First-principles data

Task: estimate the DFT-PBE result for HfZrTi₂N₄ [I-4m2].
Answer: N(E) within ~0.4 eV of E_F 0.418 states/eV per atom

Q: What does DFT-PBEsol give for ZrTiSiGe [Pm]?
A: The N(E) within ~0.4 eV of E_F is 0.407 states/eV per atom.

Task: estimate the DFT-PBE result for the neutral silicon vacancy (site 3 of 4) in TiNbSi₄ [Amm2] (supercell of 30 atoms).
Answer: N(E) within ~0.4 eV of E_F 0.334 states/eV per atom

Task: estimate the DFT-r2SCAN result for Hf substituting for Pa in Pa3Sb4 [I-43d] (1 in 12).
Answer: N(E) within ~0.4 eV of E_F 2.084 states/eV per atom

Q: What does DFT-PBE give for Cu substituting for Mn (12-fold site) in Mg2Mn2N [Cmmm] (1 in 12)?
A: The N(E) within ~0.4 eV of E_F is 0.587 states/eV per atom, the spin polarization P close to the Fermi level is -5.03 %, the total magnetic moment per cell is 3.868 Bohr magnetons and the maximum local spin moment is 3.739 Bohr magnetons.

Task: estimate the DFT-PBE result for Fe substituting for Co (site 2 of 8) in Ir3Co8Ni3 [P3m1] (12.5% Fe).
Answer: N(E) within ~0.4 eV of E_F 1.233 states/eV per atom, spin polarization P close to the Fermi level -38.44 %, total magnetic moment per cell 17.77 Bohr magnetons and maximum local spin moment 2.579 Bohr magnetons

Q: What does DFT-r2SCAN give for a neutral B vacancy (site 2 of 2) in TiNbB2 [Amm2] (28-atom cell) (remark: doubtful: the average over energy may be far from the value at the Fermi level itself, and can even change the other way)?
A: The N(E) within ~0.4 eV of E_F is 0.421 states/eV per atom.

Task: estimate the DFT-PBE result for gold replacing ruthenium in RuNiSi₄ [P4/mmm] (1/4 substitution).
Answer: N(E) within ~0.4 eV of E_F 0.260 states/eV per atom